[r2SCAN+rVV10] α-cristobalite SiO2(101) slab bearing 4.9 single silanols (≡Si-OH) per square nanometer of surface, band of the bend of OH bonded to Si (mixed with the Si-O stretch of OH bonded to Si; motion of the slab's own bonds; the lower in wavenumber of 2 such; 3 modes per cell) at the reacting site after the step O-HfCl3* + glycol → O-HfCl2(OCH2CH2OH)* + HCl (earlier: HfCl4 binds at O-H and loses Cl as HCl), computational cell 1.6 nm² in area (remark: such values missed their lab check in r2SCAN+rVV10; the product may have lower forms): intensity-weighted average harmonic wavenumber = 869 cm^-1